hexagonal intermetallic ScTi6Nb (space group P-6m2, no. 187) (shear strain of +3% between the [1-100] and [0001] directions) was studied in DFT-PBE, where its mean density of states in a window of roughly ±0.2 eV centred on E_F equals 1.120 states/eV per atom.
Within rev-vdW-DF2, tetragonal ruthenium bismuth phosphide (Ru4BiP) (space group P4mm, no. 99) (remark: doubtful: it includes the strain energy of another functional's geometry) is found to have a ΔE_f of 0.25 eV atom⁻¹.
Sc2InBi3 (space group P-6m2) was studied in PET-OMat-S (machine-learned potential), where its mean atomic volume equals 30.1 A^3/atom.
orthorhombic lead iron tantalum oxide (Pb2FeTaO6) (space group Pmm2, no. 25) ((010) biaxial strain, ε = -1%) was studied in DFT-PBEsol (remark: not the ground state), where its magnetic moment per atom equals 0.42 Bohr magnetons per atom.
trigonal Al3As2Sb (space group P3m1, no. 156) (-0.75% [0001] uniaxial strain) was studied in r2SCAN+D3(BJ), where its mean atomic volume equals 24.6 A^3/atom.
monoclinic yttrium scandium indium nitride (YSc3InN5) (space group Cm, no. 8) (+2.4% [010] uniaxial strain) was studied in DFT (LDA), where its longest center-to-vertex distance in the In coordination polyhedron equals 2.389 Å and its mean strain normal to the load axis equals -0.506 %.
hexagonal FeI3O9 (space group P6_3, no. 173) (+0.8% [0001] uniaxial strain) was studied in DFT-PBE (remark: not the ground state), where its mean strain normal to the load axis equals -0.183 %.
tetragonal strontium tin titanium oxide (Sr2SnTiO6) (space group I4/m, no. 87) was studied in DFT-HSE06, where its calculated band gap E_g equals 4.46 eV.
Within DFT-PBEsol, KZn4As3 (space group P4/mmm) is found to have a bulk modulus of 37 GPa.
A sheet of NbSSe was studied in DFT-PBE, where its ΔE_f equals -0.95 eV atom⁻¹.
rhombohedral barium lanthanum ruthenium oxide (Ba2LaRuO6) (space group R-3, no. 148) was studied in DFT-r2SCAN (remark: not the ground state), where its ΔE_f equals -2.65 eV atom⁻¹.
Within RPBE, monoclinic intermetallic Fe2PtNi (space group P2/m, no. 10) ((001) biaxial strain, ε = +1.5%) is found to have a calculated band gap E_g of 0.00 eV.